We ran transition-state theory on ωB97M-V//r2SCAN+rVV10 with a CCSD(T) cluster correction on the etch step (*O)Si(CH3)3 + HF(g) + H2O(g) → (*O)SiF(CH3)2 + CH4(g) + H2O(g) (HF replacing CH3, with H2O as the proton's relay) on α-cristobalite SiO₂(101) surface with 2.4 trimethylsiloxy groups/nm² and 2.4 OH/nm² (surface unit cell of 1.63 nm²) (remark: r2SCAN+rVV10 missed its lab check on barriers; a higher saddle may lie on the way) and found that its log10 of the unimolecular rate constant in s⁻¹ at 25 °C, adsorbed state to transition state is -32.1, its log10 of the unimolecular rate constant in s⁻¹ at 250 °C, adsorbed state to transition state is -13.1 and its log10 of the unimolecular rate constant in s⁻¹ at 600 °C, adsorbed state to transition state is -3.1.